First-principles data

When orthorhombic Zr2GaBi(010) [Amm2] (7.8 Å film) is calculated with DFT (PBEsol), the mean nearest-neighbour distance is 2.810 Å, the film thickness t from the outermost nuclear positions is 7.096 Å and the separation of the closest pair of atoms is 2.729 Å.

When monoclinic Ti2SiGe(010) [C2/m] (7.3 Å film) is calculated with DFT (PBE), the mean nearest-neighbour distance is 2.634 Å, the film thickness t from the outermost nuclear positions is 5.904 Å and the separation of the closest pair of atoms is 2.562 Å.

When the (110) surface of MnFe [Pm-3m] (3.9 Å film) is calculated with DFT (PBEsol) (remark: doubtful), the mean nearest-neighbour distance is 2.417 Å, the film thickness t from the outermost nuclear positions is 2.475 Å and the separation of the closest pair of atoms is 2.417 Å.

We ran DFT (PBE) on the (11-20) surface of Al4PAsSb2 [R3m] (8.4 Å film) and found that its mean nearest-neighbour distance is 2.504 Å, its film thickness t from the outermost nuclear positions is 7.335 Å and its separation of the closest pair of atoms is 2.332 Å.

When tetragonal SnGeO4(001) [I4_1/a] (8.0 Å film) is calculated with r2SCAN meta-GGA, the mean nearest-neighbour distance is 1.832 Å, the film thickness t from the outermost nuclear positions is 7.266 Å and the separation of the closest pair of atoms is 1.786 Å.

We ran DFT (PBE) on trigonal Mg2CdZnO4(11-20) [P3m1] (5.1 Å film) and found that its mean nearest-neighbour distance is 1.956 Å, its film thickness t from the outermost nuclear positions is 3.763 Å and its separation of the closest pair of atoms is 1.887 Å.

We ran r2SCAN meta-GGA on rhombohedral InGaS3(11-20) [R3c] (12.7 Å film) and found that its mean nearest-neighbour distance is 2.292 Å, its film thickness t from the outermost nuclear positions is 13.21 Å and its separation of the closest pair of atoms is 2.207 Å.

We ran r2SCAN meta-GGA on tetragonal HfO2(100) [P4_2/nmc] (7.1 Å film) and found that its mean nearest-neighbour distance is 2.004 Å, its film thickness t from the outermost nuclear positions is 5.618 Å and its separation of the closest pair of atoms is 1.990 Å.

We ran r2SCAN+D3(BJ) on a two-dimensional (2D) nanosheet of tetragonal PbF4 [I4/mmm] (1 layer) and found that its mean nearest-neighbour distance is 2.043 Å, its thickness t measured between outermost atomic centres is 3.924 Å and its a-axis length is 4.326 Å.

We ran DFT (PBEsol) on monoclinic OsSbSe(001) [P2_1/c] (8.8 Å film) and found that its mean nearest-neighbour distance is 2.456 Å, its film thickness t from the outermost nuclear positions is 7.049 Å and its separation of the closest pair of atoms is 2.374 Å.

We ran DFT (PBE) on the (11-20) surface of AgCuBr2 [R3m] (8.4 Å film) and found that its mean nearest-neighbour distance is 2.480 Å, its film thickness t from the outermost nuclear positions is 7.085 Å and its separation of the closest pair of atoms is 2.396 Å.

We ran DFT (PBEsol) on tetragonal K2PdF4(001) [I4/mmm] (19.2 Å film) and found that its mean nearest-neighbour distance is 2.249 Å, its film thickness t from the outermost nuclear positions is 16.94 Å and its separation of the closest pair of atoms is 2.050 Å.

When tetragonal AgInSe2(100) [P4/nmm] (5.9 Å film) is calculated with DFT (PBEsol), the mean nearest-neighbour distance is 2.666 Å, the film thickness t from the outermost nuclear positions is 4.083 Å and the separation of the closest pair of atoms is 2.567 Å.

When a (100)-cut slab of SnSb (about 9 Å thick, with Ge for the outermost Sn) is calculated with DFT (PBE), the mean nearest-neighbour distance is 2.997 Å, the thickness t measured between outermost atomic centres is 5.849 Å and the nearest-neighbour separation between a substitutional atom and the host film is 2.964 Å.

We ran DFT (PBEsol) on tetragonal KFe2As2(101) [I4/mmm] (3.6 Å film) and found that its mean nearest-neighbour distance is 2.513 Å, its film thickness t from the outermost nuclear positions is 2.661 Å and its separation of the closest pair of atoms is 2.309 Å.

We ran DFT (PBE) on the (101) facet of tetrataenite (NiFe) (8.2 Å film) and found that its mean nearest-neighbour distance is 2.475 Å, its film thickness t from the outermost nuclear positions is 6.145 Å and its separation of the closest pair of atoms is 2.471 Å.

When the (11-20) surface of GaAl3N3P [P3m1] (6.6 Å film) is calculated with DFT (PBE), the mean nearest-neighbour distance is 1.904 Å, the film thickness t from the outermost nuclear positions is 6.504 Å and the separation of the closest pair of atoms is 1.786 Å.

We ran DFT (PBEsol) on a (0001) film of Bi (about 8 Å thick, with Sb for the outermost Bi) and found that its mean nearest-neighbour distance is 3.020 Å, its thickness t measured between outermost atomic centres is 5.415 Å and its nearest-neighbour separation between a substitutional atom and the host film is 3.020 Å.

When cubic Cs2CaZnBr6(110) [Fm-3m] (11.8 Å film) is calculated with DFT (PBE), the mean nearest-neighbour distance is 2.833 Å, the film thickness t from the outermost nuclear positions is 12.57 Å and the separation of the closest pair of atoms is 2.272 Å.

We ran DFT (PBEsol) on rhombohedral CdHgTe2(11-20) [R3m] (6.9 Å film) and found that its mean nearest-neighbour distance is 2.773 Å, its film thickness t from the outermost nuclear positions is 5.010 Å and its separation of the closest pair of atoms is 2.758 Å.

When the (11-20) surface of InAlAsSb [R3m] (7.9 Å film) is calculated with DFT (PBE), the mean nearest-neighbour distance is 2.673 Å, the film thickness t from the outermost nuclear positions is 6.186 Å and the separation of the closest pair of atoms is 2.475 Å.

When cubic LiGa3(111) [Pm-3m] (7.0 Å film) is calculated with DFT (PBEsol), the mean nearest-neighbour distance is 2.823 Å, the film thickness t from the outermost nuclear positions is 4.910 Å and the separation of the closest pair of atoms is 2.821 Å.

We ran DFT (PBEsol) on the (010) surface of TaNbAsP [Imm2] (3.4 Å film) and found that its mean nearest-neighbour distance is 2.437 Å, its film thickness t from the outermost nuclear positions is 4.848 Å and its separation of the closest pair of atoms is 2.404 Å.

When a two-dimensional (2D) nanosheet of rhombohedral BiSbTe3 [R3m] (2 layers) is calculated with PBE+D3(BJ), the mean nearest-neighbour distance is 3.051 Å, the thickness t measured between outermost atomic centres is 17.56 Å and the average layer-to-layer distance is 10.10 Å.